First-principles data

Calculations on the first transition state in the aqueous oxidation of the Si-Si bond of SiH2-SiH2 in the ring SiH2(SiH2)5 (a cluster model of amorphous silicon) by H2O2 (3 further explicit waters, etchant at 1 mol/L, multistep oxidation; at this point: Si-O forms and 2 H transfers) with ωB97M-V/SMD//B3LYP-D4 yield a Wiberg bond order (WBO) of the silicon–silicon bond to the leaving group of 0.94, a partial charge on the central Si from IAO population analysis of 0.44 e, an IAO partial charge of the leaving silicon atom of 0.16 e and a forming-bond Si–O Wiberg index of 0.29. Calculations on intermediate 2 of the OH⁻-induced Si-Si bond cleavage of SiH(SiH3)2-SiH3, a cluster model of silicon, in water (no further explicit waters, etchant at 1 mol/L, associative path; at this point: with the bond broken and a new group on the center) with ωB97M-V/SMD//B3LYP-D4 yield a Wiberg bond order (WBO) of the silicon–silicon bond to the leaving group of 0.04, a partial charge on the central Si from IAO population analysis of 0.69 e, an IAO partial charge of the leaving silicon atom of -0.27 e and a Wiberg index of the Si–O bond just formed of 0.76. Calculations on the first transition state in the aqueous oxidation of the Si-Si bond of SiH(SiH3)F-SiH3 (a cluster model of silicon) by H2O2 with HCl (3 further explicit waters, etchant at 1 mol/L, its parts already together, multistep oxidation; at this point: Si-O forms and H transfer) with ωB97M-V/SMD//B3LYP-D4 yield a Wiberg bond order (WBO) of the silicon–silicon bond to the leaving group of 0.96, a partial charge on the central Si from IAO population analysis of 0.74 e, an IAO partial charge of the leaving silicon atom of 0.34 e and a forming-bond Si–O Wiberg index of 0.32. With ωB97M-V/SMD//B3LYP-D4, we obtain for the third transition state in the aqueous oxidation of the Si-Si bond of Si(OH)3-SiH(SiH3)2 (a cluster model of silicon) by H2O2 (3 further explicit waters, etchant at 1 mol/L, multistep oxidation; at this point: Si-O forms, Si-Si breaks, O-O breaks and 2 H transfers) a Wiberg bond order (WBO) of the silicon–silicon bond to the leaving group of 0.62, a partial charge on the central Si from IAO population analysis of 1.65 e and an IAO partial charge of the leaving silicon atom of -0.01 e. With ωB97M-V/SMD//B3LYP-D4, we obtain for the intermediate in the aqueous oxidation of the Si-Si bond of Si(OH)3-SiF3 (a cluster model of silicon) by peracetic acid (3 further explicit waters, etchant at 1 mol/L, multistep oxidation; at this point: with the bond whole) a Wiberg bond order (WBO) of the silicon–silicon bond to the leaving group of 0.77, a partial charge on the central Si from IAO population analysis of 1.46 e and an IAO partial charge of the leaving silicon atom of 1.57 e. With ωB97M-V/SMD//B3LYP-D4, we obtain for the second transition state of HF2⁻-induced Si-Si bond cleavage in the Si cluster model Si(OH)3-SiH2SiH3 in aqueous solution (3 further explicit waters, etchant at 1 mol/L, associative path; at this point: Si-Si breaks and H transfer) a Wiberg bond order (WBO) of the silicon–silicon bond to the leaving group of 0.17, a partial charge on the central Si from IAO population analysis of 1.94 e and an IAO partial charge of the leaving silicon atom of -0.37 e. Calculations on TS1 of aqueous Si-Si oxidation by HO2⁻ in the Si cluster model SiH(SiH3)2-SiH3 (1 further explicit water, etchant at 1 mol/L, multistep oxidation; at this point: Si-O forms) with ωB97M-V/SMD//B3LYP-D4 yield a Wiberg bond order (WBO) of the silicon–silicon bond to the leaving group of 0.98, a partial charge on the central Si from IAO population analysis of 0.02 e and an IAO partial charge of the leaving silicon atom of 0.47 e. Calculations on the second transition state in the aqueous cleavage of the Si-Si bond of SiF3-SiH2PH2 (a cluster model of phosphorus-doped silicon) by F⁻ (3 further explicit waters, etchant at 1 mol/L, associative path; at this point: Si-O forms) with ωB97M-V/SMD//B3LYP-D4 yield a Wiberg bond order (WBO) of the silicon–silicon bond to the leaving group of 0.85, a partial charge on the central Si from IAO population analysis of 1.68 e, an IAO partial charge of the leaving silicon atom of 0.26 e and a forming-bond Si–O Wiberg index of 0.14. With ωB97M-V/SMD//B3LYP-D4, we obtain for the intermediate in the aqueous oxidation of the Si-Si bond of SiF3-Si(OH)3 (a cluster model of silicon) by peracetic acid (3 further explicit waters, etchant at 1 mol/L, multistep oxidation; at this point: adduct) a Wiberg bond order (WBO) of the silicon–silicon bond to the leaving group of 0.77, a partial charge on the central Si from IAO population analysis of 1.57 e, an IAO partial charge of the leaving silicon atom of 1.46 e and a Wiberg index of the Si–O bond just formed of 0.49. Calculations on the transition state in the aqueous oxidation of the Si-Si bond of Si(OH)2-Si on an edge of a ten-atom cage cut from silicon and capped with H, as on a (100) face (a cluster model of silicon) by ClO⁻ (3 further explicit waters, etchant at 1 mol/L, one-step oxidation; at this point: 2 Si-O bonds form, Si-Si breaks and O-Cl breaks) with ωB97M-V/SMD//B3LYP-D4 yield a Wiberg bond order (WBO) of the silicon–silicon bond to the leaving group of 0.86, a partial charge on the central Si from IAO population analysis of 1.17 e, an IAO partial charge of the leaving silicon atom of -0.06 e and a forming-bond Si–O Wiberg index of 0.21. Calculations on the first intermediate in the aqueous cleavage of the Si-Si bond of Si(OH)F-Si on an edge of a ten-atom cage cut from silicon and capped with H, as on a (100) face (a cluster model of silicon) by acid hydrolysis with H3O⁺ (3 further explicit waters, etchant at 1 mol/L, associative path; at this point: adduct) with ωB97M-V/SMD//B3LYP-D4 yield a Wiberg bond order (WBO) of the silicon–silicon bond to the leaving group of 0.91, a partial charge on the central Si from IAO population analysis of 1.14 e and an IAO partial charge of the leaving silicon atom of -0.02 e. Calculations on the transition state in the aqueous cleavage of the Si-Si bond of Si(SiH3)(OH)2-SiH3 (a cluster model of silicon) by HF (no further explicit waters, etchant at 1 mol/L, direct path with no adduct; at this point: Si-F forms, Si-Si breaks and H transfer) with ωB97M-V/SMD//B3LYP-D4 yield a Wiberg bond order (WBO) of the silicon–silicon bond to the leaving group of 0.38, a partial charge on the central Si from IAO population analysis of 1.30 e, an IAO partial charge of the leaving silicon atom of 0.50 e and a forming-bond Si–F Wiberg index of 0.13. With ωB97M-V/SMD//B3LYP-D4, we obtain for the transition state in the aqueous cleavage of the Si-Si bond of SiH-Si at a corner of a ten-atom cage cut from silicon and capped with H, as on a (111) face (a cluster model of silicon) by HF with H3O⁺ (3 further explicit waters, etchant at 1 mol/L, its parts already together, direct path with no adduct; at this point: Si-F forms, Si-Si breaks and 3 H transfers) a Wiberg bond order (WBO) of the silicon–silicon bond to the leaving group of 0.12, a partial charge on the central Si from IAO population analysis of 0.67 e, an IAO partial charge of the leaving silicon atom of -0.24 e and a forming-bond Si–F Wiberg index of 0.53.